{"compound": "dissociative (e,2e) reaction of gas-phase SbOF2 leading to neutral SbF2 and the O⁺ ion", "method": "B2GP-PLYP-D3(BJ)//ωB97X-D3(BJ)", "remark": "not checked against measurements", "minimum energy thermochemically required for the reaction at 0 K [eV]": 16.73}
{"compound": "gas-phase dissociative electron attachment e⁻ + Mo(tBu)Cl5 → Mo(tBu)Cl4 + Cl⁻", "method": "ωB97M-V//ωB97X-D3(BJ)", "remark": "not checked against measurements; the neutral has a lower form", "minimum energy thermochemically required for the reaction at 0 K [eV]": -2.41}
{"compound": "dissociative (e,2e) reaction of gas-phase CH2FCF3 leading to neutral CF3CH2 and the F⁺ ion", "system": "parent molecule: 1,1,1,2-tetrafluoroethane", "method": "CCSD(T)//ωB97X-D3(BJ)", "minimum energy thermochemically required for the reaction at 0 K [eV]": 22.01}
{"compound": "gas-phase dissociative ionization e⁻ + Mo(allyl)3 → Mo(allyl)2⁺ + allyl + 2 e⁻", "method": "ωB97M-V//ωB97X-D3(BJ)", "remark": "not checked against measurements", "minimum energy thermochemically required for the reaction at 0 K [eV]": 8.86}